RbAu3S2 in C2/m (ε = -2.25% along [010], all other strain components zero) was studied in PBE (remark: doubtful), where its mh* (harmonic average over directions) equals 0.370 m0. Within r2SCAN, Hf2TaNbC4 in C2/m (+3% biaxial strain in the (001) plane) is found to have a V/N of 12.3 A^3/atom.